Computed values

Calculations on a two-dimensional (2D) nanosheet of CrOCl (+2.4% equibiaxial in-plane strain) with revPBE yield a magnetization M of 1.00 Bohr magnetons per atom. With DFT-PBE, we obtain for RuCo4 [I4/mmm] (at 3 GPa) a magnetization M of 1.16 Bohr magnetons per atom.